Computed values

GGA-PBEsol gives GaAl3BAs5 (R3m) a calculated direct gap Eg,dir of 0.197 eV.